DFT results

With ωB97M-V/SMD//B3LYP-D4, we obtain for the second intermediate in the aqueous cleavage of the Al-P bond of Al(OH)2(H2O)-PH2 (a cluster model of AlP) by HCl (3 further explicit waters, etchant at 1 mol/L, its parts already together, a path on which the metal first binds the new group; at this point: with the bond whole and a new group other than water on the metal) a Al-P Wiberg bond order (bond to the leaving group) of 0.38, an intrinsic atomic orbital charge on the central Al of 1.28 e, an intrinsic atomic orbital charge on the leaving P of 0.20 e and a Al-Cl Wiberg bond order (new bond) of 0.69.
With PW6B95-D3(BJ)//ωB97X-D3(BJ), we obtain for the gas-phase ligand exchange MoCp2Cl2 + AlCl3 → MoCpCl3 + AlCpCl2 (remark: not checked against measurements) a reaction enthalpy at 298 K of 102.3 kJ/mol.
Calculations on the (22-43) symmetric tilt grain boundary about the [1-100] axis in hcp Hf with PBEsol + Landauer transport (remark: the same calculation in r2SCAN missed its lab check) yield a specific resistance of 2.39 fΩ m², a mean electron reflection probability of 56.1 % and a Landauer conductance per area of 0.2343 ×10¹⁵ S/m².
With r2SCAN, we obtain for a Zn atom (bonded to 5 O; 3.64 Å from the defect) at an O vacancy with one H 2.0 Å away (charge -1; as H on metal; the missing O was bonded to 1 In, 1 Ga and 1 Zn; the metals nearest to the vacant site are Zn at 1.6 Å, Ga at 1.7 Å, In at 2.3 Å, Zn at 3.4 Å and In at 3.4 Å) in amorphous In-Ga-Zn-O (In:Ga:Zn = 5:1:6) (remark: not checked against measurements; a learned potential made the glass; it may ionize in a larger cell; metals trap two of the electrons, and in HSE06 such forms are almost never as stable as charge +1; without the cell's charged background, about 0.2 eV higher per unit of positive charge; with the core hole its sign may differ) an initial-state Zn 1s binding-energy shift (relative to its element's mean in the defect-free film) of -0.04 eV and an initial-state Zn 1s binding-energy shift (relative to the same atom without the defect) of -0.02 eV.
With TASK on r2SCAN+rVV10 geometries, we obtain for WS2 (2H polytype, P63/mmc) containing 7.7×10²⁰ Hf atoms per cm³ on 4.17% of its W lattice sites (bulk layered crystal, periodic array of neutral dopants, at the undoped r2SCAN+rVV10 lattice, no spin-orbit coupling) (remark: not checked against measurements; its carriers just fill a band of the ordered array, and might be free in a random alloy) a shift of the valence band edge on doping (aligned at the host's cores) of 0.160 eV, a spectral weight kept by the valence band edge of 87 %, a share of the valence band edge on Hf of 3.2 %, a shift of the conduction band edge on doping (aligned at the host's cores) of 0.044 eV, a spectral weight kept by the conduction band edge of 94 % and a share of the conduction band edge on Hf of 0.3 %.
Calculations on the cleavage of the In–P bond by aqueous OH⁻ in the In(OH)2(H2O)-PH2 cluster model of InP (4 further explicit waters, etchant at 1 mol/L, hydrolysis) with LC-ωPBE-D3(BJ)/SMD//B3LYP-D4 (remark: this method missed its lab check; the change with temperature is unreliable; the metal has fewer neighbors than in many solids, so may react far more easily than its film; the metal may hold too few waters; ωB97M-V's barriers on metals are below measured ones) yield a log10 of the Eyring rate per bond in s⁻¹ (80 °C, 1 mol/L of etchant) of -2.1.
With harmonic transition-state theory on optB88-vdW//rev-vdW-DF2, we obtain for Si2Cl6* dissociation to SiCl2SiCl3* and Cl* on C6H6-precovered (1.7 nm⁻²), Si-terminated C54-TiSi2(111) (1.82 nm² cell) (remark: the same calculation in rev-vdW-DF2 missed its lab check on clean surfaces' barriers; may be too fast, as any rise to the separated fragments isn't counted) a log10 of the forward rate constant in s⁻¹ (200 °C) of 8.5, a log10 of the forward rate constant in s⁻¹ (300 °C) of 9.1, a log10 of the forward rate constant in s⁻¹ (400 °C) of 9.6 and a log10 of the reaction probability per collision from the gas (300 °C, if the layer doesn't block it) of -0.2.
Calculations on zirconium-doped, cation-deficient Al0.75Sc0.25N, hexagonal BN-like polymorph with planarity enforced, 6.25% dopant and 2.08% compensating vacancies on cation sites (clamped to the wurtzite phase's (0001) plane at +2% biaxial strain, one quasi-random Al32Sc12Zr3N48 cell) with PBEsol (remark: not checked against measurements) yield a lattice constant a of 3.349 Å and a lattice constant c of 4.390 Å.